Computed values

1. gaseous Mn(O2CH), name: (formato)manganese: binary-encounter-Bethe (BEB) theory on G0W0 levels//ωB97X-D3(BJ) (remark: not checked against measurements) σ_max (total electron-impact ionization) 8.90 Å², electron impact energy at maximum σ_ion 89 eV